First-principles data

Calculations on TiFeCoGe in F4̄3m with r2SCAN yield a maximum on-site magnetic moment of 1.45 μB, a saturation magnetization of 0.00 T, an absolute DOS spin polarization at E_F of 0.00 % and a magnetic energy difference ΔE = E_other − E_FM (lowest-energy other order) of -64 meV per magnetic atom.

With r2SCAN+rVV10, we obtain for interstitial Mg in Cd2ZnSe2S in Cmc21 (remark: with one Cd atom pushed out of its site, with the framework broken) a binding energy E_b of one inserted Mg atom of -1.08 eV.

With r2SCAN+rVV10, we obtain for Bi2Te3-type indium sesquitelluride a calculated density of 6.57 g/cc, a formation energy with respect to competing phases of 50 meV/atom, an E_coh per atom of 2.93 eV atom⁻¹ and a density of states at the Fermi level of 0.22 per eV per atom. When In2Te3 (F-43m) is measured, the cohesive energy is 2.72 eV per atom (heats of formation). When In2Te3 (cubic, F-43m) is measured, the density is 5.75 g/cm³ (298 K).

With HSE06, we obtain for ordered ZnSe₀.₅S₀.₅ in P3m1 a computed minimum direct band gap of 2.71 eV and a computed band-gap energy (incl. SOC) of 2.59 eV.

Calculations on Zn₃Te₂S in Cc with HSE06 yield a computed band gap E_g of 2.4 eV.

Calculations on DyAgTe2 in P-421m with a search for surface states (r2SCAN) (remark: 4f levels left out) yield a computed in-gap extent of unoccupied surface states below the bulk CBM of 0.00 eV, a computed extent of occupied surface states into the band gap of 0.00 eV and a computed energy range of the band gap covered by surface states of 0.00 eV.

Calculations on ScMgB in P3̄m1 with r2SCAN yield a modulus of rigidity (G) of 57 GPa and an elastic modulus of 137 GPa.

With DD-r2SCANH with spin-orbit coupling, we obtain for Rb₃Ca₂F₇ in P4₂/mnm a computed band gap E_g of 11.9 eV.

Calculations on TaVO₄ in I4₁md with r2SCAN yield a saturation magnetization of 0.35 T and a magnetic energy difference ΔE = E_other − E_FM (lowest-energy other order) of 10 meV per magnetic atom.

With r2SCAN, we obtain for the (112) face of Fe₇Co₄Ga in P4/mmm a surface energy σ of 2.6 J m-2.

Calculations on the (101) face of SrPt₂InGe in P4/nmm with r2SCAN yield a surface energy σ of 0.9 J m-2.

Calculations on the (011̄8) face of Zr₃NbC₂N₂ in R3̄m with r2SCAN (remark: on (01−18), N next to Nb, H to N) yield a r2SCAN dissociative adsorption energy of NH₃ (adjacent fragments) of -0.50 eV.

Calculations on the (010) surface of CdBe2Se3 in Fdd2 with band alignment in G0W0 (on r2SCAN's bands) yield a quasiparticle ionisation energy (IE) from G_0W_0 of 6.97 eV and an electron affinity χ of the lowest-energy surface from G_0W_0 of 3.13 eV.

Calculations on DyBiBr₆ in C2 with rev-vdW-DF2 yield a V/N of 35 A^3/atom.

Calculations on Ca₈Ti₁₅GeO₄₀ in Cm with r2SCANh yield a computed band gap E_g of 4.2 eV.

With a fit to the RPA's screening (on r2SCAN's bands), we obtain for scheelite-type calcium molybdenum oxide an inverse screening length of 1.42 Å⁻¹.